Q: What does r2SCAN+rVV10 give for a neutral Ga atom on Si's site in H-terminated Si(001)-(2×1) under −3.0% biaxial strain (lateral cell size 2.22 nm²) (remark: its k-points omit Γ, so the gap may be too wide)?
A: The highest occupied level of the slab (with Ga in the third atomic layer (between the dimer rows), relative to vacuum) is -4.92 eV, the lowest unoccupied level of the slab (with Ga in the third atomic layer (between the dimer rows), relative to vacuum) is -4.80 eV, the highest occupied level of the slab (with Ga in the third atomic layer (under a dimer row), relative to vacuum) is -4.97 eV and the lowest unoccupied level of the slab (with Ga in the third atomic layer (under a dimer row), relative to vacuum) is -4.85 eV.

Task: estimate the hybrid DFT (HSE06) result for the Sc_Hf-Sc_Hf associate in HZO in #7 (polar orthorhombic phase, Hf and Zr in alternate (001) planes, charge -1, spin 1/2, about C1 symmetry, nucleus: Zr with 7 O at 2.04 to 2.25 Å, 2.25 Å from the atom with the most spin) (remark: this charge is never the stable one).
Answer: ⁹¹Zr quadrupole coupling constant C_Q -32.8 MHz, asymmetry parameter of the electric-field-gradient (EFG) tensor 0.31, atomic spin population (Voronoi partitioning) -0.010 electrons, integrated s spin density inside the atomic PAW sphere -0.002 electrons and integrated d spin density inside the atomic PAW sphere -0.008 electrons

Q: What does hybrid DFT (HSE06) give for Tc_Zr in monoclinic zirconium oxide (spin-polarized, total moment 2 μB at charge state -3 and 1 μB at charge state -4, not the lowest-energy structure but a metastable one at charge state -4) (remark: one charge is never the lowest (negative U); the spin is unsure; one charge would lose its carrier to a band; such energies were too low in their lab check)?
A: The Franck-Condon photoionization energy for electron release from charge -4 is 1.32 eV.

Task: estimate the optB88-vdW//rev-vdW-DF2 result for the reaction Rh(C2H4)2(Cp)* → Rh(cyclo[CCHCHCHCH])(C2H4)2* + H* on Rh(100) (remark: this method puts whole depositions too far uphill; an adsorbate's ring lies on the surface, and has nearly left its metal).
Answer: energy change of the surface reaction, each species adsorbed on its own -0.64 eV

Q: What does transition-state theory with Eckart tunneling on r2SCAN-D4//ωB97X-D3(BJ) give for the gas-phase formation of Ti(CH3O)2Cl2 and HCl from Ti(CH3O)Cl3 and CH3OH by protonolysis (remark: the same calculation in ωB97M-V missed its lab check on rates)?
A: The log₁₀ of the second-order rate constant (cm³ molecule⁻¹ s⁻¹) in the infinite-pressure limit at 100 °C is -15.4, the log₁₀ of the second-order rate constant (cm³ molecule⁻¹ s⁻¹) in the infinite-pressure limit at 200 °C is -15.1, the log₁₀ of the second-order rate constant (cm³ molecule⁻¹ s⁻¹) in the infinite-pressure limit at 300 °C is -14.9 and the log₁₀ of the second-order rate constant (cm³ molecule⁻¹ s⁻¹) in the infinite-pressure limit at 400 °C is -14.8.

Q: What does DD-r2SCAN + one-dimensional multiphonon theory with HSE06 coupling give for Ti_C in diamond (carbon) (overall spin moment 1 μB when the defect charge is +1, 0 μB when it is 0) (remark: such values missed their lab check badly, and real capture can be far faster)?
A: The direct multiphonon hole capture cross-section at 300 K, charge state 0 is 2.2e-14 cm².

Q: What does DFT (r2SCAN) give for the O_i-V_Al associate in Pd2Al3 in #164 (vacant Al site, Wyckoff position 2d) (remark: only metastable, as the same atoms are lower as a pair)?
A: The defect relaxation volume (180-site supercell) is 2.7 Å3, the distance from the point-defect atom to the closest aluminum atom is 1.87 Å, the d(O–vac) is 2.11 Å and the Bader charge on the O point-defect atom is -1.68 e.

Q: What does optB86b-vdW on r2SCAN geometries give for Rh_i in nickel monosilicide in #62 (remark: not checked against measurements; it pushes an atom of Ni off its site)?
A: The dissolution energy of Rh, referenced to bulk Rh is 0.14 eV.

Task: estimate the HSE06 ΔSCF on r2SCAN geometries result for the O atom (of those within 4 Å) whose 1s level changes most at an O vacancy (charge +2) in amorphous In-Ga oxide (In:Ga = 1:5) (remark: not checked against measurements; a learned potential made the glass; some sites aren't minima in HSE06; most sites include a lasting rearrangement of the glass).
Answer: 1-standard-deviation spread of the O 1s XPS chemical shift over 38 sites 0.66 eV

Q: What does DFT (r2SCAN) give for a Ga atom (bonded to 4 O; 3.26 Å from the defect) at interstitial H (charge -1; as a hydroxyl; nearest metals Ga at 2.4 Å, Ga at 2.5 Å, Ga at 2.6 Å, Ga at 3.1 Å and Ga at 3.2 Å) in amorphous Ga-Zn oxide (Ga:Zn = 5:1) (remark: such values missed their lab check; a learned potential made the glass; metals trap two of the electrons; includes a lasting rearrangement of the glass)?
A: The ⁷¹Ga C_Q is 19.9 MHz and the EFG tensor asymmetry is 0.48.

Q: What does HSE06 on r2SCAN geometries give for a Zn atom (bonded to 4 O; 2.70 Å from the defect) at interstitial H (charge +1; as a hydroxyl; nearest metals In at 2.7 Å, Zn at 2.7 Å, In at 2.8 Å, In at 2.9 Å and In at 3.2 Å) in amorphous In-Zn oxide (In:Zn = 5:1) (remark: such values missed their lab check; a learned potential made the glass; includes a lasting rearrangement of the glass)?
A: The ⁶⁷Zn quadrupolar coupling constant C_Q is 38.1 MHz.

Q: What does r2SCAN on r2SCAN+rVV10 geometries give for a freestanding HfO2 membrane with (011) faces and 8 cation layers, derived from the polar oIII polymorph (Pca2_1) (polar axis: c, adsorbed HF: 3 per face, cell area: 37 Å²) (remark: not checked against measurements; includes the effect of the field from its faces' net charge; the bare film is only metastable)?
A: The mean HF uptake energy per molecule, relative to the adsorbate-free film (negative if downhill) is -2.057 eV.

Task: estimate the rev-vdW-DF2 result for AlH* → Al* + H* on Al-terminated Ni2Al3(10-11) (remark: this method missed its lab check).
Answer: barrier height from the adsorbed reactant to the transition state 0.48 eV

Q: What does DFT (r2SCAN) give for the rearranged defect that replaces one Pd with C in PdSi in Pnma (remark: not checked against measurements; a lower pair with a displaced host atom isn't counted)?
A: The E_f − E_f,min for C sites, Pd-rich limit bounded by zero native defect formation energy is 0.00 eV, the E_f − E_f,min for C sites, Si-rich limit bounded by zero native defect formation energy is 0.00 eV and the defect formation energy relative to the lowest-energy C site, with chemical potentials halfway between their extremes is 0.00 eV.

Task: estimate the RPBE result for platinum dialuminide in #225 (fluorite-type structure, uniaxial strain normal to (110), lateral lattice fixed) (remark: past the first instability in r2SCAN).
Answer: σ_true at 18% tensile strain 21.0 GPa, σ_true at 21% tensile strain 21.6 GPa, σ_true at 24% tensile strain 21.4 GPa and σ_true at 27% tensile strain 20.5 GPa

Q: What does r2SCAN-D4//ωB97X-D3(BJ) give for the bimolecular gas-phase exchange TiBr4 + GeH4 → TiHBr3 + GeH3Br (remark: not checked against measurements)?
A: The activation enthalpy at 298 K relative to the separated reactants on the singlet surface is 135.4 kJ/mol.

Q: What does PBE0-D3(BJ)//ωB97X-D3(BJ) give for the gas-phase dissociation Cr(CO)4(NMe3) → Cr(CO)3(NMe3) + CO (remark: not checked against measurements)?
A: The bond dissociation energy at 0 K is 1.52 eV.

Q: What does DFT (r2SCAN) give for the Ca_Al-Ti_Al associate in wurtzite aluminum nitride (most stable geometry for each charge state) (remark: not checked against measurements)?
A: The P_min (q = -1, E_F at VBM), lowest principal value of the elastic dipole tensor P_ij (P > 0 for expansion) is 10.6 eV, the intermediate principal value of the force dipole tensor (elastic dipole, positive for dilation of the crystal) in the -1 charge state, E_F at the valence band top is 29.8 eV and the elastic dipole tensor, max. principal value (q = -1, E_F at VBM, > 0 for expansion) is 30.0 eV.

Task: estimate the hybrid DFT (HSE06) result for Rh_Al in Al4Sb3As in #215 (ordered compound, μ_i set to the pure elements) (remark: a lower state may be missing; a hybrid suits this metal reservoir poorly; not checked against measurements).
Answer: midgap formation energy 1.41 eV, favoured charge state with the Fermi energy at the middle of the band gap 0.00 e, defect formation energy at the valence band maximum (q = +1) 1.09 eV and defect formation energy at the valence band maximum (q = 0) 1.41 eV

Task: estimate the r2SCAN+rVV10 result for the reaction O-H* + Ti(OiPr)4 → O-Ti(OiPr)3* + iPrOH (first ligand exchange) on OH-covered bixbyite In2O3(111), bridging OH site density 3.4 per nm² (lateral cell area of 1.78 nm²) (remark: this method missed its lab check on barriers; a more strongly bound state lies off this path).
Answer: barrier height referenced to the adsorbed state 0.42 eV

Task: estimate the RPBE//rev-vdW-DF2 result for CH2CNCH2 adsorbed on Al/Cu-terminated η2-CuAl(001) (axes b < c < a) (remark: the same calculation in rev-vdW-DF2 missed its lab check).
Answer: ΔE_f (vs. CH4(g), NH3(g), H2(g)) 4.41 eV

Q: What does PBEsol ΔSCF on r2SCAN+rVV10 geometries give for an N atom (in a molecule with no bond to the surface; bonded to 2 C and Si; one of 3 alike) of intact adsorbed SiH(NMe2)3 on α-cristobalite SiO2(101) with 2.4 OSiMe3 and 2.4 OH per nm² (coverage 0.61 per nm²) (remark: its lab check passed, but had no case like this; one of several forms of this termination)?
A: The N 1s core ionization energy (relative to the vacuum level of the surface with no adsorbate, calibrated using one experimental peak) is 403.58 eV.

Task: estimate the binary-encounter-Bethe (BEB) theory on G0W0 levels//ωB97X-D3(BJ) result for gaseous SiCl4(PMe3) (name: tetrachloro(trimethylphosphine)silicon) (remark: this method missed its lab check).
Answer: peak electron-impact total ionization cross section (TICS) 30.2 Å²

Q: What does DFT (r2SCAN) give for an O atom (bonded to 3 In and 1 Zn; 3.78 Å from the defect) at an O vacancy with one H 3.7 Å away (charge +1; as H on metal; the missing O was bonded to 3 In and 1 Zn; the metals nearest to the vacant site are Zn at 1.6 Å, In at 2.1 Å, In at 2.6 Å, Zn at 3.0 Å and In at 3.0 Å) in amorphous In-Ga-Zn oxide (In:Ga:Zn = 5:1:3) (remark: not checked against measurements; a learned potential made the glass; without the cell's charged background, about 0.2 eV higher per unit of positive charge; with the core hole its sign may differ)?
A: The initial-state chemical shift of the O 1s binding energy from its mean in the defect-free film is 0.46 eV and the initial-state contribution to the O 1s binding energy shift, referenced to the same atom with no defect present is 0.04 eV.

Task: estimate the DFT (r2SCAN) result for a Ga atom (bonded to 4 O; 2.95 Å from the defect) at an O vacancy holding one H (charge +1; as H on metal; the missing O was bonded to 4 Zn; nearest metals Zn at 1.9 Å, Zn at 2.0 Å, Zn at 2.0 Å, Zn at 2.4 Å and Zn at 3.1 Å) in amorphous Ga-Zn oxide (Ga:Zn = 1:5) (remark: not checked against measurements; a learned potential made the glass; without the cell's charged background, about 0.2 eV higher per unit of positive charge; with the core hole its sign may differ).
Answer: initial-state chemical shift of the Ga 1s binding energy from its mean in the defect-free film -0.61 eV and initial-state contribution to the Ga 1s binding energy shift, referenced to the same atom with no defect present -0.27 eV

Q: What does ωB97X-D3(BJ) give for gaseous ScCl3(thf)⁻ (doublet, anion of: trichloro(tetrahydrofuran)scandium)?
A: The Hirshfeld charge of the scandium atom is 0.16 e, the least positive Hirshfeld partial charge among the chlorine atoms is -0.42 e, the most positive stockholder (Hirshfeld) charge of any Cl atom is -0.40 e, the Hirshfeld partial charge on the C4H8O ligand is 0.08 e, the spin population (Hirshfeld) of the scandium atom is 0.88 and the spin population (Hirshfeld) of each chlorine atom is 0.02.

Q: What does LAK on r2SCAN geometries give for a Zn atom (bonded to 4 O; 3.75 Å from the defect) at an O vacancy holding one H (charge -1; as H on metal; the missing O was bonded to 1 In and 3 Zn; nearest metals Zn at 1.9 Å, Zn at 2.1 Å, In at 2.3 Å, Zn at 2.4 Å and Zn at 2.8 Å) in amorphous In-Zn oxide (In:Zn = 1:2) (remark: such values missed their lab check; a learned potential made the glass; it may ionize in a larger cell; metals trap two of the electrons, and in HSE06 such forms are almost never as stable as charge +1)?
A: The ⁶⁷Zn quadrupolar coupling constant C_Q is -15.3 MHz.

Task: estimate the r2SCAN-D4//ωB97X-D3(BJ) result for the gas-phase dissociative electron attachment e⁻ + BMe2(NC4H8) → BMe(NC4H8)⁻ + CH3 (ligand: pyrrolidino) (remark: not checked against measurements).
Answer: thermodynamic energy threshold E_thr at 0 K 4.29 eV

Task: estimate the RPBE//rev-vdW-DF2 result for PtF4* dissociation to PtF3* + F* at the (111) surface of platinum (remark: this method puts whole depositions too far uphill).
Answer: energy change of the surface reaction, each species adsorbed on its own -0.09 eV

Q: What does DFT (r2SCAN) give for F-43m ZnSe with [Al_Zn] = 1.4×10²¹ cm⁻³ (6.25% of Zn sites) (neutral dopants arranged periodically, fixed undoped r2SCAN cell, without spin-orbit interaction) (remark: the same calculation in HSE06 missed its lab check; the sampled k-points may miss some valleys)?
A: The E_F − E_VBM is 3.192 eV, the increase in the optical gap ΔE_g,opt is 1.468 eV, the electron Drude effective mass is 0.412 m0 and the unscreened plasma energy ħω_p is 2.14 eV.

Task: estimate the HSE06 on r2SCAN geometries result for F-43m ZnTe with [Br_Te] = 1.1×10²¹ cm⁻³ (6.25% of Te sites) (without spin-orbit coupling, r2SCAN+rVV10 cell size and shape kept as before doping, periodically spaced neutral dopants) (remark: not checked against measurements).
Answer: height of the Fermi level above the conduction band bottom for rigid-band doping of the pure crystal to the same free-electron density 0.731 eV and Fermi-level density of states N(E_F) for the same number of electrons in rigid host bands 7.1e+21 per eV per cm³

Q: What does ωB97M-V//ωB97X-D3(BJ) give for the gas-phase protolysis TaH2Cp2(OH) + H2O → TaHCp2(OH)2 + H2 (remark: this method missed its lab check on activation energies; part of the path wasn't followed, so the barrier may be higher)?
A: The activation enthalpy at 298 K relative to the separated reactants on the singlet surface is 92.5 kJ/mol.